Simulation summary

FeON (space group I4/mmm)
functional: r2SCAN
remark: may be too low, without LO-TO splitting
highest phonon frequency: 2041 cm-1

Pr(SO4)(OH) (space group P2_1/c)
functional: r2SCAN
highest phonon frequency: 3686 cm-1
mean phonon frequency: 617 cm-1
Debye temperature of the mean phonon frequency: 1184 K
widest phonon gap: 2426 cm-1
zero point energy: 114.8 meV/atom
isochoric specific heat at 298 K: 0.494 J/(g K)